DFT results

an isolated pair of neutral Os atoms, lowest electronic state found, spin-unrestricted
functional: scalar-relativistic r²SCAN
net number of unpaired spins (1 Å apart): 4
net number of unpaired spins (1.1 Å apart): 4
net number of unpaired spins (1.2 Å apart): 4
net number of unpaired spins (1.3 Å apart): 2
net number of unpaired spins (1.4 Å apart): 2
net number of unpaired spins (1.5 Å apart): 2

isolated neutral Mg–Sb atom pair, lowest-energy spin-unrestricted solution found
functional: scalar-relativistic CCSD(T)
remark: unlike r2SCAN's
net number of unpaired spins (0.3 Å apart): 1